Calculated properties

[SevenNet-0 (machine-learned potential)] monoclinic C1 Si9 [Cm, #8]: volume = 18.0 Å³ per atom
[PW91] Ru2Ni2GeSi3 [Pm]: density of states within about 0.2 eV of the Fermi level = 0.366 states/eV per atom
[SevenNet-l3i5+D3(BJ) (machine-learned potential)] tetragonal Ag1 O2 Sb1 [P4mm, #99]: elastic constant C11 = 59.36 GPa, elastic constant C12 = 96.30 GPa, elastic constant C13 = 42.82 GPa, elastic constant C33 = 91.13 GPa, elastic constant C44 = 6.76 GPa
[PBEsol] cubic Cs2SnI6 (cesium hexaiodostannate) [Fm-3m, #225], ε_biax = -1% in the (001) plane (remark: without LO-TO splitting): top optical phonon = 158 cm⁻¹
[PBE] orthorhombic Mn1 O4 Ti1 Zn1 [Imma, #74], +1.5% [001] uniaxial strain, lateral dimensions fixed: mean distance to the nearest neighbour = 2.019 Å, shortest distance from O to its first shell of neighbours = 2.000 Å, longest distance from O to its first shell of neighbours = 2.277 Å
[MACE-MPA-0 (machine-learned potential)] cubic Au1 Bi1 Ni2 [Fm-3m, #225]: energy of formation = 0.13 eV per atom
[SevenNet-0 (machine-learned potential)] tetragonal Al2 Co2 Ni1 Ti1 [P-4m2, #115]: volume = 15.1 Å³ per atom
[PBEsol] Cu3Se2Te [P3m1], +1% biaxial strain in the (0001) plane: volume = 20.6 Å³ per atom